| Compound | Symmetry | Functional | Mean atomic volume [Å³ per atom] |
|---|---|---|---|
| orthorhombic Cd3In2MnRh6 | Cmmm, no. 65 | PET-OMat-S (machine-learned potential) | 16.4 |